Simulation summary

Li6Co7 (P6/m) by DFT (r2SCAN) -> volume 12.4 Å³ per atom
AgZnInSe3 (Cm), (010) surface by r2SCAN+rVV10 -> ionization energy 5.74 eV
HfMoPbTa (C2/m) by DFT (r2SCAN) -> formation energy -0.09 eV per atom
KBa4Sr3Bi3Te3 (R3), (11-20) surface by r2SCAN+rVV10 -> surface energy 0.63 J/m²
O₄WY (P1̄) by DFT (r2SCAN) -> bulk modulus 102 GPa
BaCu (P6₃/mmc) by rev-vdW-DF2 -> volume 34.5 Å³ per atom
AlCuF₆ (R3̄) by DFT (r2SCAN) -> shear modulus 59 GPa, Young's modulus 131 GPa
Al₂LiMg₂PTe₄ (C2) by evGW0 from r2SCAN -> least direct gap by evGW0 3.91 eV
α-Al₂BaGe₂ by DFT (r2SCAN) -> calculated band gap 0.00 eV
LaAl3C3 (P63mc) by DFT (r2SCAN) -> shear modulus 113 GPa, Young's modulus 269 GPa
CaNiBN (P4/nmm) by r2SCAN+rVV10 -> volume 11.6 Å³ per atom
CdCsSe₃Y (Cmcm) by r2SCAN+rVV10 -> formation energy -1.61 eV per atom